Calculated properties

[r2SCAN+rVV10] pristine TiN(100), bis(ethylcyclopentadienyl)ruthenium adsorbed on a full inhibitor layer of trimethoxy(phenyl)silane (bound by SiPh(OMe)3 → SiC8H11O2* + CH3O*; 1.1 per nm²), 1.78 nm² cell: shortest adsorbate–surface H–Ti distance (H of the adsorbate, Ti of the surface) = 2.82 Å, height of the precursor's Ru relative to the undisturbed layer's topmost non-H atom = 0.5 Å, sum of the Bader net atomic charges over the adsorbed molecule = -0.02 e